First-principles data

the gas-phase insertion WF6 + SiH2 → W(SiH2F)F5; PBE0-D3(BJ)//ωB97X-D3(BJ) (remark: the same calculation in ωB97M-V missed its lab check on activation energies); enthalpy of the singlet transition state relative to the separated reactants at 298 K: 3.1 kJ/mol
gas-phase reaction SiH3OCH(CH2N(CH3)2)(CH3) → Hdmap + SiH2, Hdmap: 1-dimethylamino-2-propanol; RPBE//PBE0-D3(BJ) (remark: not checked against measurements); reaction enthalpy at 298 K: 267.6 kJ/mol
hydroxylated m-ZrO2(-111) slab carrying 4.5 bridging OH per nm², H2 adsorbed on a full inhibitor layer of aniline (bound by aniline + OH* → C6H6N* + H2O; 2.3 per nm²), in-plane cell area 1.33 nm²; rev-vdW-DF2//r2SCAN+rVV10 (remark: r2SCAN+rVV10 missed its lab check on layers' densities and losses); molecular adsorption energy (negative if bound): -0.08 eV
CuAu-ordered Ga0.5Al0.5As in P-4m2, #115, Be replacing Al, ordered alloy, under the most favorable growth conditions for the defect, Δμ_Be = -0.1 eV and Δμ_Al = -0.94 eV relative to the elemental phases; r2SCAN with HSE06 band edges + a hydrogenic model with r2SCAN's band mass (remark: not checked against measurements); formation energy at the VBM for charge state 0: 0.76 eV